{"formula": "4H-SiC", "case": "(C_Si + Al_Si) complex, 4H polytype, charge 0, spin 1/2, on the quasi-cubic site of Si and the quasi-cubic site of Si, about C1 symmetry, nucleus: Si with 4 C at 1.87 to 1.94 Å, 1.94 Å from the atom with the most spin", "xc": "r2SCAN on HSE06 geometries", "remark": "the isotropic part lacks core polarization", "Fermi-contact hyperfine coupling a for silicon-29 [MHz]": 24.6, "²⁹Si anisotropic HFCC A_aniso (A∥ = A_iso + 2A_aniso) [MHz]": -1.88}